We ran r2SCAN on CaCu2GeS4 (space group I-42m) and found that its formation energy from the elements is -0.9 eV atom⁻¹. We ran PBEsol on Mg2CdSn3O6 (magnesium cadmium tin oxide) (space group Cm) and found that its formation energy from the elements is -1.7 eV atom⁻¹. We ran MACE-MPA-0 (machine-learned potential) on Mg3Zn2Se2Te3 (space group Imm2) and found that its formation energy from the elements is -0.8 eV atom⁻¹. We ran r2SCAN on Hf2ZrSiO8 (space group P-42m) and found that its formation energy from the elements is -3.6 eV atom⁻¹.